Computed values

InGaB2As4 (space group P1), (010) surface, 5.5 Å film
functional: BEEF-vdW
remark: doubtful: the gap is so narrow that the bands may be crossed or inverted
computed direct gap E_g,dir: 0.072 eV

monoclinic LaTaO4, Si_O defect (site 4 of 4), 1 in 16
functional: PBEsol
substitutional energy: 7.59 eV

Co3Si (space group Pmmn)
functional: r2SCAN+rVV10
DOS near E_F (about ±0.2 eV): 0.984 states/eV per atom
degree of spin polarisation around E_F: -62.88 %
largest local spin magnetic moment μ_spin: 1.484 μ_B

Ca4Ir2Rh2AlGa (space group C2)
functional: r2SCAN
mean separation ⟨d⟩ between gallium and its 4 closest neighbors: 2.519 Å
mean separation ⟨d⟩ between aluminum and its 4 closest neighbors: 2.495 Å

Ti10Ge3Si3 (space group Amm2), Sb substituting for Si (site 2 of 2), 1 in 6
functional: r2SCAN
a-axis lattice constant: 5.182 Å
b: 13.10 Å
c: 7.529 Å
average of the 11 shortest interatomic distances from the doping site: 2.830 Å
ΔV/V (per-atom volumes): 1.856 %

LaAsS (space group Pnma)
functional: r2SCANh
remark: doubtful: the k-points may have missed a band edge, or a crossing of bands
computed largest energy gap near the Fermi level: 0.251 eV
computed HOMO-LUMO gap: 0.251 eV

BaMg2As2 (space group I4/mmm), (100) surface, 8.6 Å film
functional: LDA
E_vac − E_VBM: 4.12 eV

PdAu4Al (space group Amm2)
functional: EAM (force field)
remark: without LO-TO splitting
ω_max(Γ): 221 cm^-1